DFT results

1. rhombohedral Pb4Se4SnTe in R3m, (11-20) facet, 4.3 Å film: DFT-PBEsol electron affinity 3.38 eV